Simulation summary

HSE06 gives Pd_i (intralayer) in free-standing monolayer 2H-MoS2 (remark: a further charge may be stable) a stable charge state at midgap Fermi level of 0.00 e, a most positive stable charge state of 1 e and a most negative thermodynamically stable charge of -1 e.
HSE06 gives an adatom of Ti on free-standing monolayer 2H-WS2 a stable charge state at midgap Fermi level of 1 e, a most positive stable charge state of 2 e and a most negative thermodynamically stable charge of 0.00 e.
rev-vdW-DF2 predicts that substitutional C at one Se site next to a vacant Se site in the same Se plane of freestanding single-layer 2H-WSe2 has a stable charge state at midgap Fermi level of 0.00 e.